DFT results

At the GFN1-xTB (tight binding) level, ordered Si0.875Ge0.125 (R3, no. 146) shows a ΔE_mix vs. R-3 Ge and R-3 Si of -47.34 meV per atom.